Q: What does r²SCAN+rVV10//rev-vdW-DF2 give for the elementary step Ta(NH₃)Cl₄(ad) → TaCl₄(ad) + NH₃(ad) on ε-TaN(10-11) terminated by N atoms (remark: the same calculation in rev-vdW-DF2 missed its lab check)?
A: The activation barrier from the adsorbed reactant is 1.10 eV.